hexagonal CuZr5Sb3 in P63/mcm was studied in r2SCAN, where its rms displacement along one axis at 0 K (Zr) equals 0.036 Å, its rms displacement along one axis at 0 K (Cu) equals 0.045 Å and its rms displacement along one axis at 0 K (Sb) equals 0.034 Å.